DFT results

compound & symmetry & theory & compression modulus [GPa] \\
\hline
ThPaO₄ & Fd3̄m & r²SCAN & 193 \\